At the r2SCAN+rVV10 level, a surface Ru atom (bonded to 9 Ru, and to N of the adsorbate; 1.1 Å below the adsorbate-free surface's top heavy atom) beside intact adsorbed SiH3(NMe2) on Ru(0001)-p(2×2)-O (θ = 1/4, hcp sites) (at a coverage of 0.99/nm²) (remark: at best metastable, as a reacted form is lower) shows a smallest bonded Ru–Ru distance of 2.63 angstrom, a longest Ru-Ru bond distance of 2.72 angstrom and a surface–adsorbate Ru–N bond length of 2.40 angstrom.